We ran transition-state theory on optB88-vdW//r2SCAN+rVV10 (no better than guessing on published processes) on the initial uptake of pentakis(dimethylamido)tantalum with no inhibitor on OH-terminated Cu₂O(100) (5.6 bridging groups per nm², a model for native Cu oxide) relative to OH-terminated amorphous SiO₂ (4.1 groups per nm²) (at 10 Pa precursor) (remark: r2SCAN+rVV10 missed its lab check on sticking probabilities; first steps on ideal surfaces, not a film's selectivity; one patch of a glass that a learned potential made; the slab has a lower form; this approach missed its lab check on selectivity) and found that its log10(rate on oxidised Cu / rate on SiO₂) at 150 °C is 0.0, its log10(rate on oxidised Cu / rate on SiO₂) at 250 °C is -0.1 and its log10(rate on oxidised Cu / rate on SiO₂) at 350 °C is -0.9.